Mo at the Σ9 (114)[1-10] symmetric tilt grain boundary in fcc Rh, substituting on the most open Rh site, one solute atom per 1.23 nm² / r2SCAN (remark: this method missed its lab check) / segregation energy from a substitutional site in bulk Rh (negative if bound) -0.07 eV